Calculated properties

We ran PBE on Rb$_{2}$TlCrSe$_{3}$ (space group Ama2, No. 40) and found that its density is 4.39 g/cm³, its energy above competing phases is 21 meV/atom and its cohesive energy is 2.96 eV/atom.

When NbAlB (space group Cmcm, No. 63) is calculated with r²SCAN, the density is 5.73 g/cm³, the energy above competing phases is 84 meV/atom, the cohesive energy is 5.99 eV/atom and the states at Fermi level is 0.38 per eV per atom.

We ran rev-vdW-DF2 on beta-LiAsSe$_{2}$ and found that its density is 4.62 g/cm³ and its energy above competing phases is -14 meV/atom.

When YPdZn$_{2}$ (space group Pmmn, No. 59) is calculated with r²SCAN, the density is 7.30 g/cm³, the energy above competing phases is 49 meV/atom, the cohesive energy is 3.38 eV/atom and the states at Fermi level is 0.47 per eV per atom.

When CsCl-type LaIn is calculated with PBE, the density is 6.77 g/cm³, the energy above competing phases is -36 meV/atom, the cohesive energy is 3.79 eV/atom and the states at Fermi level is 0.53 per eV per atom.

We ran r²SCAN on TaNiBe$_{2}$B$_{2}$ (space group Cmmm, No. 65) and found that its density is 8.75 g/cm³, its energy above competing phases is 234 meV/atom, its cohesive energy is 5.76 eV/atom and its states at Fermi level is 0.32 per eV per atom.

When HfFe$_{4}$Al$_{8}$ (space group I4/mmm, No. 139) is calculated with r²SCAN, the density is 5.64 g/cm³, the energy above competing phases is -38 meV/atom, the cohesive energy is 4.49 eV/atom and the states at Fermi level is 0.41 per eV per atom.

We ran r²SCAN on Sc$_{5}$Ni$_{4}$Cd (space group P4/mmm, No. 123) and found that its density is 5.65 g/cm³, its energy above competing phases is 3 meV/atom, its cohesive energy is 4.42 eV/atom and its states at Fermi level is 0.68 per eV per atom.

We ran r²SCAN+rVV10 on MgWN2 (space group P63/mmc) and found that its density is 10.19 g/cm³, its energy above competing phases is -225 meV/atom and its cohesive energy is 6.09 eV/atom.

When LaIrIn$_{2}$ (space group Cmcm, No. 63) is calculated with r²SCAN, the density is 9.96 g/cm³, the cohesive energy is 4.66 eV/atom and the states at Fermi level is 0.46 per eV per atom.

When Si3O6N (space group Cmc21) is calculated with r²SCAN, the density is 2.10 g/cm³, the energy above competing phases is 9 meV/atom and the cohesive energy is 6.30 eV/atom.

We ran r²SCAN on Li$_{2}$ZnSiO$_{4}$ (lithium zinc silicate) (space group Pc, No. 7) and found that its density is 3.49 g/cm³, its energy above competing phases is -39 meV/atom and its cohesive energy is 5.08 eV/atom.